DFT results

When CuScSb2S5 in Cmc21 is calculated with r2SCAN+rVV10, the bulk modulus is 33 GPa.